Task: estimate the RPBE ΔSCF on r2SCAN+rVV10 geometries result for a surface Ru atom (bonded to 9 Ru, and to Xe of the adsorbate; level with the adsorbate-free surface's top heavy atom) beside reacted XeF2 (split into Xe (on Ru) and 2 × F (on Ru)) on bare Ru(0001) (coverage 0.99 per nm²) (remark: its lab check passed, but had no case like this; other products may be lower).
Answer: Ru 3d5/2 XPS peak position on a Fermi-referenced binding-energy scale calibrated with one measured line 279.63 eV and XPS chemical shift of Ru 3d5/2 from the substrate component -0.36 eV